DFT results

DFT-r2SCAN gives triclinic AuIrF₆ (No. 2) an absolute value of the spin moment μ_S at the Ir site (SOC included) of 0.37 μ_B and a total spin magnetization with SOC of 1.47 μB per formula unit.
DFT-r2SCAN gives rhombohedral Ra₂EuBiO₆ (No. 148) an absolute value of the spin moment μ_S at the Eu site (SOC included) of 5.88 μ_B.
r2SCAN+U gives tetragonal Co₂IrO₆ (No. 136) an absolute value of the spin moment μ_S at the Ir site (SOC included) of 0.17 μ_B.
DFT-r2SCAN gives monoclinic Li₄PtIrO₆ (No. 5) an absolute value of the spin moment μ_S at the Ir site (SOC included) of 0.17 μ_B.